Simulation summary

compound, space group, case, method, lowest zone-centre optic mode frequency (negative when imaginary) [cm^-1]
C5Si3, "Pm, No. 6", -, DFT-PBEsol, 264.6
ordered Si0.4375Ge0.5625, "P3m1, No. 156", -, DFT-PBEsol, 36.50
Fe3Zn, Pm-3m, -, DFT-r2SCAN, 199.1
lanthanum silver oxide La2Ag2O5, "C2/m, No. 12", -4.5% (100) biaxial strain, DFT-r2SCAN, 63.43